First-principles data

ωB97M-V//r2SCAN+rVV10 predicts that the reaction O-H* + Hf(MeCp)2Me(OMe) → O-Hf(MeCp)2Me* + MeOH (Hf(MeCp)2Me(OMe) = methoxo(methyl)bis(methylcyclopentadienyl)hafnium) on a-SiO$_2$ with a surface OH coverage of 4.1 per nm² (1.45 nm² of surface per supercell) (remark: r2SCAN+rVV10 missed its lab check on barriers; one patch of a glass that a learned potential made; the reference surface relaxed to a lower form; the slab has a lower form) has an activation energy from the adsorbed state of 0.69 eV and a transition-state energy referenced to the reactants at infinite separation of -0.92 eV. HSE06-D3(BJ)//r2SCAN+rVV10 with a ωB97M-V cluster correction gives the etch step (*Si)3Si• + CHF3(g) → (*Si)3SiF + CHF2(g) (the dangling bond taking F from CHF3) on Si(111) with every top Si atom bearing a single F (periodic surface cell, 1.15 nm² in area) (remark: r2SCAN+rVV10 missed its lab check on barriers; semilocal DFT tends to lower or remove radicals' barriers) an activation barrier relative to the adsorbed state of 1.27 eV, an energy of the TS referenced to the separated reactants of 1.10 eV, an energy barrier of the back reaction from an intermediate of 1.43 eV and an effective activation energy E$_a$,eff (largest uphill climb from any state to a later one, desorption included) of 1.27 eV.